Compound	Space group	Method	K0 [GPa]
PdSn2	I41/acd	DFT-r2SCAN	93
Ho2Ge2O7	P41212	DFT-r2SCAN	154
InNi2Th4Ge4	C2/m	DFT-r2SCAN	97
ZrCuZn5	P4/mmm	DFT-r2SCAN	104
NbCoBa4O8	Cmmm	DFT-r2SCAN	99
Ba3FeSbO7	Cmcm	r2SCAN+U	119
ZnBa3O4	R-3c	r2SCAN+rVV10	82
SnCdLi2Se4	I-42m	r2SCAN+rVV10	37
SnGeO4	Cmmm	DFT-r2SCAN	229
AlCuY	P-62m	DFT-r2SCAN	88
Ta4NbRh	Cmmm	DFT-r2SCAN	220
FeSr2O3	Immm	DFT-r2SCAN	105
W4SrO12	Im-3m	DFT-PBEsol	241
schafarzikite-type ZnSb2O4	-	r2SCAN+rVV10	59
rock-salt ScSe	Fm-3m	DFT-r2SCAN	88
ReSi17N24	Pm	DFT-r2SCAN	243
Al4Co2Mn	I4/mmm	DFT-r2SCAN	129
CuMgO2	Cmme	r2SCAN+rVV10	166
Ti6Ba2O13	C2/m	r2SCAN+U	137
CeCsS2	R-3m	DFT-r2SCAN	39
Ti5TaN6	C2/m	DFT-r2SCAN	303
Cu2AgPS4	Pmn21	DFT-r2SCAN	77
YBrF2	P21/m	DFT-r2SCAN	62
RuLa5Te4	I4/m	r2SCAN+rVV10	53
Nb2Ti3B6	Cmmm	DFT-PBEsol	253
Co12Sc2Si7	P-6	DFT-r2SCAN	188
Co11Ti2	R-3m	DFT-r2SCAN	189
FeTi4Sb2	I4/mcm	DFT-r2SCAN	93
NbTi2C2	C2/c	DFT-r2SCAN	194
La2Cu2Al	Immm	r2SCAN+rVV10	62
Bi2Sn2Te5	P-3m1	r2SCAN+rVV10	30
Ba3OTe2	P4/nmm	r2SCAN+rVV10	29